PBEsol run on monoclinic Ga3GeCN3 (space group Pm) finished: static ε_r = 10.9